When an inhibitor layer of benzoic acid (bound by PhCOOH + OH* → C7H5O2* + H2O) on amorphous SiO$_{2}$ with 4.1 OH/nm² (1.45 nm² of surface per supercell) is calculated with ωB97M-V//r2SCAN+rVV10 (remark: r2SCAN+rVV10 missed its lab check on layers' densities and losses; one patch of a glass that a learned potential made; the slab has a lower form), the maximum coverage before sites run out or added molecules gain over 0.7 eV less than the first is 3.4 molecules per nm².